Compound	Symmetry	System	Functional	Maximum first-shell Rh–neighbour separation r_max [Å]	out-of-plane strain normal to (001) [%]
Al3Rh4Mg	#65	+1% (001) biaxial strain	r2SCAN	3.135	-0.635